DFT results

Rh2AgSn2 (P4/mbm), (100) surface, 11.3 Å film; BEEF-vdW (remark: doubtful: it includes the strain energy of another functional's geometry); surface energy γ: 1.33 J/m2
RaTe (110) (No. 225), film 12.6 angstroms in thickness; SCAN+rVV10; surface energy γ: 0.61 J/m2
MoN3Zr2 (100) (No. 12), film 11.4 angstroms in thickness; MACE-MPA-0 (machine-learned potential); surface energy γ: 1.72 J/m2
Mg2Se2Te3Zn3 (11-20) (No. 160), film 8.5 angstroms in thickness; HSE06 hybrid DFT; surface energy γ: 0.29 J/m2
CaCuO2 (Cmmm), (110) surface, 18.9 Å film; PET-MAD-S 1.6 (machine-learned potential); surface energy γ: 1.40 J/m2
CeCuOS (100) (No. 129), film 3.8 angstroms in thickness; DFT (PBEsol); surface energy γ: 0.86 J/m2
CoPt3 (11-20) (No. 166), film 4.1 angstroms in thickness; SevenNet-0 (machine-learned potential); surface energy γ: 2.04 J/m2
In2IrRh (110) (No. 225), film 11.3 angstroms in thickness; r2SCAN meta-GGA; surface energy γ: 1.18 J/m2
V3W (Fm-3m), (110) surface, 8.5 Å film; LDA+SOC; surface energy γ: 3.01 J/m2
BeO (F-43m), (110) surface, 10.8 Å film; SevenNet-0 (machine-learned potential); surface energy γ: 1.31 J/m2
Co2NiAg (P4mm), (110) surface, 5.5 Å film; MACE-MPA-0 (machine-learned potential); surface energy γ: 1.69 J/m2
WRu2 (I41/amd), (001) surface, 11.7 Å film; MACE-MPA-0 (machine-learned potential); surface energy γ: 2.98 J/m2
MgPd4Pt (100) (No. 65), film 7.8 angstroms in thickness; mBEEF (remark: doubtful: it includes the strain energy of another functional's geometry); surface energy γ: 1.57 J/m2
CHf2N4 (11-20) (No. 164), film 8.8 angstroms in thickness; optB88-vdW; surface energy γ: 1.65 J/m2
BaF6Pb (11-20) (No. 148), film 7.4 angstroms in thickness; PET-MAD-S 1.6 (machine-learned potential); surface energy γ: 0.27 J/m2
Hf3Rh2PdAl3 (P-62m), (10-10) surface, 6.2 Å film; HSE06 hybrid DFT (remark: doubtful: it includes the strain energy of another functional's geometry); surface energy γ: 2.25 J/m2
AlCl6Fr2Na (110) (No. 225), film 10.9 angstroms in thickness; PET-MAD-S 1.6 (machine-learned potential); surface energy γ: 0.27 J/m2
AuCaScTe3 (001) (No. 11), film 9.6 angstroms in thickness; HISS (remark: doubtful: it includes the strain energy of another functional's geometry); surface energy γ: 0.19 J/m2
LaSb (110) (No. 123), film 11.7 angstroms in thickness; HSE06 hybrid DFT (remark: doubtful: it includes the strain energy of another functional's geometry); surface energy γ: 0.68 J/m2
HfIrCoAl (F-43m), (110) surface, 8.7 Å film; HSE06 hybrid DFT (remark: doubtful: it includes the strain energy of another functional's geometry); surface energy γ: 2.33 J/m2
alpha-Ga2O3 (0001) (No. 167), film 6.7 angstroms in thickness; DFT (PBEsol); surface energy γ: 1.02 J/m2
V-phase AlSc2Si2 (100), film 9.8 angstroms in thickness; DFT-LDA (remark: doubtful: it includes the strain energy of another functional's geometry); surface energy γ: 1.75 J/m2
ordered Rb0.2Na0.8I (010) (No. 12), film 4.6 angstroms in thickness; r2SCAN meta-GGA; surface energy γ: 0.17 J/m2
AlCu2Zr5 (100) (No. 139), film 8.6 angstroms in thickness; r2SCAN meta-GGA; surface energy γ: 1.69 J/m2
Ba2In2O5 (001) (No. 12), film 5.9 angstroms in thickness; MACE-MPA-0+D3(BJ) (machine-learned potential); surface energy γ: 1.28 J/m2
Al5Co6Ge (010) (No. 65), film 18.0 angstroms in thickness; r2SCAN meta-GGA (remark: doubtful); surface energy γ: 2.17 J/m2
C4Nb3W (11-20) (No. 166), film 4.7 angstroms in thickness; HSE06 hybrid DFT (remark: doubtful: it includes the strain energy of another functional's geometry); surface energy γ: 3.22 J/m2
Nb5CrMn4 (P4/mmm), (101) surface, 11.9 Å film; PET-OMat-S (machine-learned potential); surface energy γ: 2.81 J/m2
GdPdIn (P-62m), (10-10) surface, 6.6 Å film; DFT (PBEsol); surface energy γ: 1.39 J/m2
ordered Ba0.8Sr0.2Au (110) (No. 123), film 11.0 angstroms in thickness; vdW-DF3-opt2 (remark: doubtful: it includes the strain energy of another functional's geometry); surface energy γ: 0.59 J/m2
N6Sr (010) (No. 70), film 8.6 angstroms in thickness; DFT-LDA (remark: doubtful: it includes the strain energy of another functional's geometry); surface energy γ: 0.41 J/m2
hcp Ca (0001) (No. 194), film 19.2 angstroms in thickness; HSE06 hybrid DFT (remark: doubtful: it includes the strain energy of another functional's geometry); surface energy γ: 0.47 J/m2